Crystal  Symmetry  Functional  Result
Bi3PdO7  C2221  DFT (r2SCAN)  Bi 6s contribution to N(E_F) in states per eV per Bi atom 0.28; Bi 6p contribution to N(E_F) in states per eV per Bi atom 0.028; Pd 4d contribution to N(E_F) in states per eV per Pd atom 0.50; O 2p contribution to N(E_F) in states per eV per O atom 0.43
PaInGe2  P4/mmm  DFT (r2SCAN)  minimum indium–germanium bond distance d_min 3.04 Å; minimum protactinium–germanium bond distance d_min 3.04 Å